Calculated properties

MnFeGa in P63/mmc, No. 194 by r2SCAN => maximum on-site magnetic moment 3.49 μ_B, μ0M 1.75 T, absolute value of the spin polarization at EF 70 %, magnetic energy difference ΔE = E_other − EFM (lowest-energy other order) 29 meV per magnetic atom
MgV2(AsO4)2F2 in P1, No. 1 by r2SCAN+U => average volume per atom 12 Å^3/atom
Sc3Ni2 in P4/mbm by r2SCAN+rVV10 => average volume per atom 18 Å^3/atom
Cu2HgSiS4 in Pmn21 by derived from AMSET without the carriers' screening of phonons (r2SCAN's bands fitted to HSE06's, with spin-orbit coupling), and from the phonons' Boltzmann equation (r2SCAN+rVV10) => peak n-type ZT at 600 K with the lattice thermal conductivity scaled from 300 K 0.28
BiInSe3 in P21/m, No. 11 by r2SCAN+rVV10 => heat of formation -0.6 eV per atom
Fe5Pd7 in P4/mmm, No. 123, double counting: fixed, bands: r2scan, kelvin: 600 by r2SCAN+DMFT at 600 K with a fixed double counting => sensitivity of the electrical resistivity to a factor-of-ten decrease in the assumed scattering rate 8 %, S²σ (paramagnetic, DMFT, T = 600 K) 0.9 μW/(cm K²), electronic thermal conductivity κe in the paramagnetic state at 600 K from DMFT 14.6 W/m·K
spinel CoRh2O4, gap: HSE06 by r2SCAN with the gap of HSE06, with independent particles => absorber thickness for OD = 3 at λ = 193 nm 131 nm, Re(ñ) of the film at 193 nm 2.17, Im(ñ) of the film at 193 nm 0.80
RbIrS2 in R-3m, No. 166 by QSGW with the vertex => QP energy gap at the vertex-corrected QSGW level 2.37 eV, smallest direct gap in vertex-corrected quasiparticle self-consistent GW 2.57 eV